## CuSnZr (P6_3mc)
HSE06 hybrid DFT results
density of states within about 0.2 eV of the Fermi level: 0.370 states/eV per atom

## IrRu7 (Fm-3m)
MS0 results
density of states within about 0.2 eV of the Fermi level: 0.928 states/eV per atom

## AgAlB4 (P6/mmm)
HSE06 hybrid DFT results
density of states within about 0.2 eV of the Fermi level: 0.112 states/eV per atom

## AsBaPt2 (I-42d), -3% uniaxial strain along [110], other dimensions held
HISS results
density of states within about 0.2 eV of the Fermi level: 0.170 states/eV per atom
uniaxial stress, positive in tension: -2.654 GPa

## HfTe2 (P6_3mc), at 3 GPa
rVV10 results
density of states within about 0.2 eV of the Fermi level: 0.313 states/eV per atom

## CHfNZr (I-4m2)
HISS results
density of states within about 0.2 eV of the Fermi level: 0.167 states/eV per atom

## CuRhRuTa (F-43m)
HSE06 hybrid DFT results
density of states within about 0.2 eV of the Fermi level: 0.515 states/eV per atom
mean Fermi velocity: 5.227 10⁵ m/s
shear modulus (Hill average): 88.00 GPa
Young's modulus (Hill average): 236.2 GPa
elastic constant C11: 315.3 GPa
elastic constant C12: 216.8 GPa

## MoN2Ti2V (Imm2)
HSE06 hybrid DFT results
density of states within about 0.2 eV of the Fermi level: 0.438 states/eV per atom

## Ag3Sc2 (I4/mmm), at 2.5 GPa
HSE06 hybrid DFT results
density of states within about 0.2 eV of the Fermi level: 0.469 states/eV per atom

## CuNb2Sb3 (P-4m2)
vdW-DF2 results
density of states within about 0.2 eV of the Fermi level: 0.701 states/eV per atom

## Cd3LiPt4 (I4/mmm), on the lattice of Cd3Pt4In
optB86b-vdW results
density of states within about 0.2 eV of the Fermi level: 0.320 states/eV per atom

## Au2In3Ir (P4/mmm), on the lattice of Mg3IrAu2
r2SCAN meta-GGA results
density of states within about 0.2 eV of the Fermi level: 0.378 states/eV per atom

## Se2V (R3m), at 2 GPa
PBEsol+SOC results
density of states within about 0.2 eV of the Fermi level: 0.525 states/eV per atom
largest spin moment on one atom: 0.768 μB
largest orbital moment on one atom, in size: 0.003 μB

## In (I4/mmm)
rSCAN results
density of states within about 0.2 eV of the Fermi level: 0.446 states/eV per atom
mean Fermi velocity: 15.43 10⁵ m/s

## α-PtTi
DFT (PBEsol) results
density of states within about 0.2 eV of the Fermi level: 0.984 states/eV per atom
mean Fermi velocity: 3.434 10⁵ m/s

## AuIn3Ni2 (Cmmm)
r2SCAN meta-GGA results
density of states within about 0.2 eV of the Fermi level: 0.486 states/eV per atom
Drude plasma energy (mean over directions): 5.205 eV
resistivity times mean free path, ρλ (mean over directions): 12.27 10⁻¹⁶ Ω m²